PdAu4Zn [C2/m] was studied in DFT-r2SCAN, where its mean imaginary dielectric constant ε₂ due to interband transitions at wavelengths of 800 to 2500 nm equals 21.
Sc3Zr3IrTe2 [P-62m] was studied in DFT-r2SCAN, where its wavelength of the dip in reflectivity equals 470 nm and its reflectivity at the bottom of the spectral dip equals 38 %.